When interstitial Ta in FeSi-type RuSi in P213 (in the growth that favours it most, with chemical potentials relative to the elements of -0.8 eV for Ta) is calculated with r2SCAN with HSE06 band edges (remark: an unsure finite-size correction; a lower state may be missing; not checked against measurements), the formation energy E_f of the defect with charge +2 for a Fermi level at the top of the valence band is 5.71 eV. We ran r2SCAN with HSE06 band edges on an arsenic interstitial in sinoite (disilicon dinitride oxide) (best-case growth conditions for incorporation, μ_As = 0 eV with the elemental standard state as zero) (remark: a lower state may be missing; an unsure finite-size correction; not checked against measurements) and found that its formation energy E_f of the defect with charge +3 for a Fermi level at the top of the valence band is 0.01 eV, its formation energy E_f of the defect with charge +2 for a Fermi level at the top of the valence band is 0.42 eV and its formation energy E_f of the defect with charge -3 for a Fermi level at the top of the valence band is 19.29 eV. We ran HSE06 on a copper interstitial in B-niobium pentoxide (atoms exchanged with reservoirs of the pure elements) (remark: a lower state may be missing; not checked against measurements) and found that its formation energy E_f of the defect with charge 0 for a Fermi level at the top of the valence band is 1.83 eV. When oxygen substituting for phosphorus in cubic indium phosphide in F-43m (growth conditions chosen to minimise the dopant's formation energy, chemical potentials of -3.3 eV (O) and -0.71 eV (P) referenced to the elements) is calculated with r2SCAN+rVV10 with HSE06 band edges (remark: not checked against measurements), the formation energy E_f of the defect with charge +1 for a Fermi level at the top of the valence band is 1.04 eV, the formation energy E_f of the defect with charge -1 for a Fermi level at the top of the valence band is 3.19 eV, the formation energy E_f of the defect with charge -2 for a Fermi level at the top of the valence band is 5.54 eV and the defect formation energy with EF halfway between the VBM and CBM is 1.75 eV. We ran r2SCAN with HSE06 band edges on strontium substituting for tantalum in B-tantalum pentoxide (growth conditions chosen to minimise the dopant's formation energy, chemical potentials of -7.14 eV (Sr) and -8.07 eV (Ta) referenced to the elements) (remark: not converged with the cell's size; not checked against measurements) and found that its formation energy E_f of the defect with charge +3 for a Fermi level at the top of the valence band is 4.13 eV, its formation energy E_f of the defect with charge +2 for a Fermi level at the top of the valence band is 5.09 eV, its formation energy E_f of the defect with charge +1 for a Fermi level at the top of the valence band is 5.46 eV, its formation energy E_f of the defect with charge 0 for a Fermi level at the top of the valence band is 7.06 eV, its formation energy E_f of the defect with charge -1 for a Fermi level at the top of the valence band is 8.02 eV and its formation energy E_f of the defect with charge -2 for a Fermi level at the top of the valence band is 10.17 eV. We ran r2SCAN+rVV10 with HSE06 band edges on zinc substituting for germanium in cristobalite-like germanium diselenide in I-42d (growth conditions chosen to minimise the dopant's formation energy, chemical potentials of -1.66 eV (Zn) and -0.9 eV (Ge) referenced to the elements) (remark: not checked against measurements) and found that its formation energy E_f of the defect with charge 0 for a Fermi level at the top of the valence band is 1.54 eV, its formation energy E_f of the defect with charge -2 for a Fermi level at the top of the valence band is 3.46 eV and its defect formation energy with EF halfway between the VBM and CBM is 1.08 eV. When erbium substituting for aluminum in CuAu-I GaAlAs2 (atomically ordered alloy, growth limit most favourable to defect formation, erbium and aluminum chemical potentials of -2.62 and -0.34 eV, respectively, measured from the elements) is calculated with r2SCAN with HSE06 band edges (remark: the defect may not keep this charge in a larger cell; the guest's 4f shell is frozen; not checked against measurements), the formation energy E_f of the defect with charge -1 for a Fermi level at the top of the valence band is 4.56 eV. When molybdenum substituting for carbon in zinc blende silicon carbide (growth conditions chosen to minimise the dopant's formation energy, chemical potentials of -0.31 eV (Mo) and -0.04 eV (C) referenced to the elements) is calculated with r2SCAN with HSE06 band edges (remark: not converged with the cell's size; an unsure finite-size correction; not checked against measurements), the formation energy E_f of the defect with charge +4 for a Fermi level at the top of the valence band is 5.54 eV and the formation energy E_f of the defect with charge +3 for a Fermi level at the top of the valence band is 5.41 eV. When B on O's site in ZrO2 in P42/nmc (in the growth that favours it most, with chemical potentials relative to the elements of -1.35 eV for B and -5.34 eV for O) is calculated with r2SCAN with HSE06 band edges (remark: not checked against measurements), the formation energy E_f of the defect with charge +4 for a Fermi level at the top of the valence band is -12.89 eV, the formation energy E_f of the defect with charge +3 for a Fermi level at the top of the valence band is -8.11 eV, the formation energy E_f of the defect with charge +2 for a Fermi level at the top of the valence band is -3.53 eV, the formation energy E_f of the defect with charge +1 for a Fermi level at the top of the valence band is 0.75 eV, the formation energy E_f of the defect with charge 0 for a Fermi level at the top of the valence band is 4.80 eV and the formation energy E_f of the defect with charge -1 for a Fermi level at the top of the valence band is 9.34 eV. When phosphorus substituting for boron in c-boron arsenide (growth conditions chosen to minimise the dopant's formation energy, chemical potentials of -0.82 eV (P) and -0.24 eV (B) referenced to the elements) is calculated with r2SCAN with HSE06 band edges (remark: not checked against measurements), the formation energy E_f of the defect with charge +2 for a Fermi level at the top of the valence band is 2.13 eV, the formation energy E_f of the defect with charge +1 for a Fermi level at the top of the valence band is 3.03 eV, the formation energy E_f of the defect with charge 0 for a Fermi level at the top of the valence band is 4.40 eV and the defect formation energy with EF halfway between the VBM and CBM is 3.95 eV. We ran r2SCAN with HSE06 band edges on chlorine substituting for phosphorus in zinc blende gallium phosphide in F-43m (growth conditions chosen to minimise the dopant's formation energy, chemical potentials of -1.82 eV (Cl) and -1.05 eV (P) referenced to the elements) (remark: the defect may not keep this charge in a larger cell; not checked against measurements) and found that its formation energy E_f of the defect with charge -3 for a Fermi level at the top of the valence band is 10.21 eV. We ran r2SCAN+rVV10 with HSE06 band edges on Y on Ge's site in α-GeTe in R3m (in the growth that favours it most, with chemical potentials relative to the elements of -4.11 eV for Y and 0 eV for Ge) (remark: not checked against measurements) and found that its formation energy E_f of the defect with charge +1 for a Fermi level at the top of the valence band is 0.72 eV and its defect formation energy with EF halfway between the VBM and CBM is 1.08 eV. When Cr on Ge's site in diamond-cubic Ge in Fd-3m (in the growth that favours it most, with chemical potentials relative to the elements of -0.02 eV for Cr and 0 eV for Ge) is calculated with r2SCAN with HSE06 band edges (remark: an unsure finite-size correction; not checked against measurements), the formation energy E_f of the defect with charge 0 for a Fermi level at the top of the valence band is 1.85 eV, the formation energy E_f of the defect with charge -1 for a Fermi level at the top of the valence band is 2.20 eV, the formation energy E_f of the defect with charge -2 for a Fermi level at the top of the valence band is 3.03 eV and the defect formation energy with EF halfway between the VBM and CBM is 1.82 eV. We ran r2SCAN+rVV10 with HSE06 band edges on tellurium substituting for sulfur in tungstenite (tungsten disulfide) in P63/mmc (growth conditions chosen to minimise the dopant's formation energy, chemical potentials of -0.17 eV (Te) and -1.37 eV (S) referenced to the elements) (remark: not converged with the cell's size; not checked against measurements) and found that its formation energy E_f of the defect with charge 0 for a Fermi level at the top of the valence band is 0.30 eV and its defect formation energy with EF halfway between the VBM and CBM is 0.30 eV. When fluorine substituting for nitrogen in anosovite-type tantalum(V) nitride (8f Wyckoff site, 3 Ta neighbours at a mean 2.01 Å, Δμ_F = -3.83 eV, Δμ_N = -1.02 eV) is calculated with r2SCAN with HSE06 band edges (remark: not checked against measurements), the formation energy E_f of the defect with charge +2 for a Fermi level at the top of the valence band is -3.45 eV and the defect formation energy with EF halfway between the VBM and CBM is -1.18 eV. We ran r2SCAN with HSE06 band edges + a hydrogenic model with r2SCAN's band mass on a lithium interstitial in zinc blende aluminum arsenide in F-43m (best-case growth conditions for incorporation, μ_Li = -0.69 eV with the elemental standard state as zero) (remark: a lower state may be missing; not checked against measurements) and found that its formation energy E_f of the defect with charge 0 for a Fermi level at the top of the valence band is 1.19 eV. We ran HSE06 on interstitial W in wurtzite AlN in P63mc (with the pure elements as reservoirs) (remark: a lower state may be missing; the guest may have taken a host atom's site; an unsure finite-size correction; a hybrid suits this metal reservoir poorly; not checked against measurements) and found that its formation energy E_f of the defect with charge +5 for a Fermi level at the top of the valence band is 1.12 eV. When gallium substituting for zirconium in zirconium silicate in I41/amd (growth conditions chosen to minimise the dopant's formation energy, chemical potentials of -3.57 eV (Ga) and -9.29 eV (Zr) referenced to the elements) is calculated with r2SCAN with HSE06 band edges + a polaron self-interaction correction (remark: not checked against measurements), the formation energy E_f of the defect with charge 0 for a Fermi level at the top of the valence band is 3.43 eV. When nitrogen substituting for oxygen in HZO in P-1 (ordered alloy, Wyckoff 2i, site environment 1 Hf + 2 Zr + 1 O, d_avg = 2.20 Å, optimal growth for incorporation on this site, Δμ(N) = -1.03 eV and Δμ(O) = -4.13 eV vs. the pure elements) is calculated with r2SCAN with HSE06 band edges (remark: an unsure finite-size correction; not checked against measurements), the formation energy E_f of the defect with charge +5 for a Fermi level at the top of the valence band is -4.02 eV and the formation energy E_f of the defect with charge +4 for a Fermi level at the top of the valence band is -3.39 eV. When chlorine substituting for oxygen in rutile (titanium dioxide) (growth conditions chosen to minimise the dopant's formation energy, chemical potentials of -1.72 eV (Cl) and -3.71 eV (O) referenced to the elements) is calculated with r2SCAN with HSE06 band edges + a polaron self-interaction correction (remark: not converged with the cell's size; not checked against measurements), the formation energy E_f of the defect with charge 0 for a Fermi level at the top of the valence band is 2.11 eV. We ran r2SCAN with HSE06 band edges on an arsenic interstitial in wurtzite indium nitride in P63mc (As chemical potential of -0.78 eV relative to its elemental reference) (remark: an unsure finite-size correction; a lower state may be missing; not checked against measurements) and found that its formation energy E_f of the defect with charge +3 for a Fermi level at the top of the valence band is 2.10 eV and its defect formation energy with EF halfway between the VBM and CBM is 3.11 eV. We ran r2SCAN with HSE06 band edges on tungsten substituting for gallium in GaAl7N8 in Cm (atomically ordered alloy, growth limit most favourable to defect formation, tungsten and gallium chemical potentials of 0 and -0.27 eV, respectively, measured from the elements) (remark: an unsure finite-size correction; not checked against measurements) and found that its formation energy E_f of the defect with charge +3 for a Fermi level at the top of the valence band is -3.59 eV and its formation energy E_f of the defect with charge -3 for a Fermi level at the top of the valence band is 19.84 eV. When silver substituting for molybdenum in 2H-molybdenum disulfide (growth conditions chosen to minimise the dopant's formation energy, chemical potentials of -0.12 eV (Ag) and -2.82 eV (Mo) referenced to the elements) is calculated with r2SCAN+rVV10 with HSE06 band edges (remark: the defect may not keep this charge in a larger cell; not checked against measurements), the formation energy E_f of the defect with charge -4 for a Fermi level at the top of the valence band is 9.70 eV. We ran r2SCAN+rVV10 with HSE06 band edges on a hydrogen interstitial in 2H-tungsten diselenide (best-case growth conditions for incorporation, μ_H = -0.71 eV with the elemental standard state as zero) (remark: not checked against measurements) and found that its formation energy E_f of the defect with charge +1 for a Fermi level at the top of the valence band is 0.91 eV, its formation energy E_f of the defect with charge 0 for a Fermi level at the top of the valence band is 2.08 eV, its formation energy E_f of the defect with charge -1 for a Fermi level at the top of the valence band is 3.56 eV and its defect formation energy with EF halfway between the VBM and CBM is 1.66 eV. When lanthanum substituting for indium in c-indium oxide (Wyckoff 24d, CN = 6 (O), d_avg = 2.19 Å, optimal growth conditions for incorporation, μ_La = μ_La(element) + (-4.73 eV), μ_In = μ_In(element) + (-0.02 eV)) is calculated with r2SCAN with HSE06 band edges + a polaron self-interaction correction (remark: not checked against measurements), the formation energy E_f of the defect with charge +1 for a Fermi level at the top of the valence band is 0.64 eV. When Ti on Zn's site in wurtzite ZnO in P63mc (in the growth that favours it most, with chemical potentials relative to the elements of -3.5 eV for Ti and 0 eV for Zn) is calculated with r2SCAN with HSE06 band edges (remark: not checked against measurements), the formation energy E_f of the defect with charge +2 for a Fermi level at the top of the valence band is -4.22 eV and the defect formation energy with EF halfway between the VBM and CBM is -1.67 eV. When zirconium substituting for aluminum in zinc blende aluminum antimonide (growth conditions chosen to minimise the dopant's formation energy, chemical potentials of -1.57 eV (Zr) and -0.27 eV (Al) referenced to the elements) is calculated with r2SCAN+rVV10 with HSE06 band edges (remark: not checked against measurements), the formation energy E_f of the defect with charge +1 for a Fermi level at the top of the valence band is 1.64 eV, the formation energy E_f of the defect with charge 0 for a Fermi level at the top of the valence band is 2.59 eV, the formation energy E_f of the defect with charge -1 for a Fermi level at the top of the valence band is 3.89 eV, the formation energy E_f of the defect with charge -2 for a Fermi level at the top of the valence band is 5.71 eV, the formation energy E_f of the defect with charge -3 for a Fermi level at the top of the valence band is 8.07 eV and the defect formation energy with EF halfway between the VBM and CBM is 2.52 eV. When silicon substituting for dysprosium in cubic dysprosium oxide (Wyckoff 24d, CN = 6 (O), d_avg = 2.28 Å, optimal growth conditions for incorporation, μ_Si = μ_Si(element) + (0 eV), μ_Dy = μ_Dy(element) + (-2.05 eV)) is calculated with r2SCAN with HSE06 band edges (remark: the guest's 4f shell is frozen; not checked against measurements), the formation energy E_f of the defect with charge +1 for a Fermi level at the top of the valence band is -1.75 eV and the defect formation energy with EF halfway between the VBM and CBM is 0.98 eV. When zinc substituting for silicon in beta-silicon nitride (growth conditions chosen to minimise the dopant's formation energy, chemical potentials of -0.19 eV (Zn) and -1.6 eV (Si) referenced to the elements) is calculated with r2SCAN with HSE06 band edges (remark: not checked against measurements), the formation energy E_f of the defect with charge 0 for a Fermi level at the top of the valence band is 4.86 eV, the formation energy E_f of the defect with charge -1 for a Fermi level at the top of the valence band is 5.89 eV, the formation energy E_f of the defect with charge -2 for a Fermi level at the top of the valence band is 7.62 eV and the defect formation energy with EF halfway between the VBM and CBM is 1.86 eV. When gadolinium substituting for silicon in silicon carbodiimide nitride in Aea2 (Δμ_Gd = -4.99 eV, Δμ_Si = -2.98 eV, relative to the elemental phases) is calculated with r2SCAN with HSE06 band edges (remark: the host itself is unstable; the chemical potentials are unsure; not converged with the cell's size; the guest's 4f shell is frozen; not checked against measurements), the formation energy E_f of the defect with charge +2 for a Fermi level at the top of the valence band is 4.36 eV, the formation energy E_f of the defect with charge -1 for a Fermi level at the top of the valence band is 5.19 eV and the defect formation energy with EF halfway between the VBM and CBM is 2.31 eV. When a phosphorus interstitial in 2H-molybdenum diselenide (best-case growth conditions for incorporation, μ_P = -0.01 eV with the elemental standard state as zero) is calculated with r2SCAN+rVV10 with HSE06 band edges (remark: a lower state may be missing; not checked against measurements), the formation energy E_f of the defect with charge -1 for a Fermi level at the top of the valence band is 3.17 eV and the defect formation energy with EF halfway between the VBM and CBM is 2.47 eV. When carbon substituting for lead in PZT 50/50 in R3m (site 3a, first shell 9 × O at 2.77 Å on average, in the dopant's best-case growth limit, with C at -0.09 eV and Pb at 0 eV versus their elemental reference phases) is calculated with r2SCAN with HSE06 band edges (remark: an unsure finite-size correction; not checked against measurements), the formation energy E_f of the defect with charge -4 for a Fermi level at the top of the valence band is 15.53 eV.